First-principles data

According to PBEsol+DMFT, Ni3C (P6322) has a calculated E_gap of 0.00 eV.
According to TM, Ti2Rh (C2/m) has a DOS near E_F (about ±0.4 eV) of 0.997 states/eV per atom.
At the vdW-DF3-opt2 level, PtZn₃ (No. 139) shows a DOS near E_F (about ±0.4 eV) of 0.235 states/eV per atom.
According to DFT-PBEsol, CoNiPt₂ (No. 47) (m/n superlattice, m = 1, n = 1) has an avg. distance from Co to its 12 NNs of 2.631 angstrom.